First-principles data

| formula | symmetry | system | method | calculated VBM–CBM gap [eV] | measured |
|---|---|---|---|---|---|
| wurtzite InN | P63mc, no. 186 | (11-20) surface plane, thickness t = 5.3 Å | HSE06 hybrid DFT | 1.3 | bulk InN (wurtzite, P63mc): band gap = 0.7 eV (298 K, approximate) |
| ScInN2 | R-3m, no. 166 | (10-10) surface plane, thickness t = 3.8 Å | DFT (PBEsol) | 0.4 | - |
| NiTe | - | film, in (10-10) orientation,, about 10 Å thick, with sulfur in place of the outermost tellurium | SCAN | 0.0 | - |
| TiRuO4 | Cmmm, no. 65 | (010) surface plane, thickness t = 13.2 Å | HSE06 hybrid DFT | 0.0 | - |
| Na3Cl2I | P-3m1 | (10-10) surface, 11.0 Å film | vdW-DF2 | 2.9 | - |
| Li2TaNbO6 | R-3, no. 148 | - | HSE06@PBE | 4.8 | - |
| Co | Fm-3m | (110) surface, 20.0 Å film | DFT (PBE) | 0.0 | bulk Co (A1, Fm-3m): band gap = 0 eV (metallic, no gap) |
| In2TeSe | P63mc | sheet, 2 layers | HSE06@PBE | 1.4 | - |